Calculations on Ti2NbN3 (space group Pmmm) with DFT-PBEsol yield a density of states within about 0.4 eV of the Fermi level of 0.426 states/eV per atom. With DFT (LDA), we obtain for a (11-20)-oriented ordered PbSe0.8Te0.2 surface (space group R-3m, rhombohedral) (t_film = 8.7 Å) an electron affinity of 4.08 eV. With HSE06@PBE, we obtain for a sheet of InGaSSe (space group P63mc) (2 layers) a calculated band gap of 2.02 eV. With DFT-PBE, we obtain for a Pd_Ti center in ordered Zr0.5Ti0.5O2 (space group I-4m2, tetragonal) (doped with 20% palladium) a lattice constant a of 3.940 Å, a lattice constant c of 10.23 Å, a mean distance from the doped site to its 6 nearest neighbours of 2.037 Å and a change in volume per atom of 0.694 %. In experiments on Ni2Si (Pnma), the work function is 4.94 eV. With DFT-PBEsol, we obtain for the (010) surface of Ni2Si (space group Pnma) (7.4 Å film) a work function of 5.04 eV. Calculations on In6Se3TeS2 (space group Cm) with PET-OMat-S+D3(BJ) (machine-learned potential) yield a formation energy of -0.49 eV per atom. Calculations on Na4SeSO8 (space group F222, orthorhombic) with DFT-r2SCAN yield a volume of 13.2 Å³ per atom. With DFT-PBEsol, we obtain for the (11-20) surface of HfZr (space group P-6m2) (9.6 Å film) (remark: doubtful: it includes the strain energy of another functional's geometry) a surface energy of 1.92 J/m². With DFT-PBEsol, we obtain for Ga4P2SbAs (space group I-4, tetragonal) a bulk modulus of 71 GPa. With PET-OMat-S (machine-learned potential), we obtain for ordered PbS0.8Se0.2 (space group R-3m, rhombohedral) a shear modulus (Hill average) of 25.63 GPa, a Young's modulus (Hill average) of 65.27 GPa, an elastic constant C11 of 80.02 GPa, an elastic constant C12 of 25.47 GPa, an elastic constant C13 of 37.98 GPa and an elastic constant C33 of 68.87 GPa. Calculations on a nanosheet of Bi3SbTe6 (space group Cm, monoclinic) (1 ML) with HSE06@PBE yield a calculated band gap of 1.37 eV. Calculations on GaAl2 (space group C2/m, monoclinic) with DFT-PBEsol yield a formation energy of 0.01 eV per atom. Calculations on Pt3Pd3GeSi2 (space group Amm2, orthorhombic) with PET-MAD-S 1.6 (machine-learned potential) yield a shear modulus (Hill average) of 32.65 GPa, a Young's modulus (Hill average) of 90.28 GPa and a Poisson's ratio (Hill average) of 0.382. Calculations on a (11-20)-oriented ScGaO3 surface (space group R-3, rhombohedral) (t_film = 7.8 Å) with DFT-PBE yield an ionization energy of 6.56 eV. With SCAN, we obtain for ordered Ge0.5Si0.5C (space group R3m, rhombohedral) a calculated widest gap near the Fermi level of 0.559 eV and a calculated gap between filled and empty levels of 0.559 eV. With PET-OMat-S (machine-learned potential), we obtain for Zr3GeSi2N8 (space group Pm) a highest zone-centre vibration of the computed cell of 960.2 cm⁻¹. With DFT-r2SCAN, we obtain for the (11-20) face of millerite (NiS) (t_film = 18.8 Å) a work function of 5.46 eV. With DFT-PBE, we obtain for a (11-20)-oriented Sn2AsI surface (space group R-3m, rhombohedral) (t_film = 6.4 Å) (remark: doubtful: it includes the strain energy of another functional's geometry) a surface energy of 0.31 J/m². Experiment gives NbN (phase not stated) a formation enthalpy of -59 kcal/mol (298 K). Calculations on delta′-NbN with r2SCAN+rVV10 yield a formation energy of -1.39 eV per atom. Calculations on an O_N center (site 2 of 8) in Ge2SiN4 (space group Pm, monoclinic) (doped with 12.5% oxygen) with SCAN yield a net spin moment of the cell of 0.992 μB and a largest spin moment on one atom of 0.335 μB. Calculations on S substituting for As (site 5 of 6) in Ga2AlAs3 (space group Cm) (8.33% S) with DFT-PBEsol (remark: doubtful) yield a net spin moment of the cell of 0.040 μB and a largest spin moment on one atom of 0.003 μB. Calculations on a Sn_Ge center in ThGeTe (space group I4/mmm, tetragonal) (doped with 25% tin) with DFT-r2SCAN (remark: doubtful) yield a density of states within about 0.4 eV of the Fermi level of 0.204 states/eV per atom. Calculations on the (010) surface of CaLa5 (space group C2/m) (5.6 Å film) with DFT-PBEsol yield a work function of 2.03 eV. With MS2, we obtain for Au (space group Im-3m) a density of states within about 0.4 eV of the Fermi level of 0.282 states/eV per atom.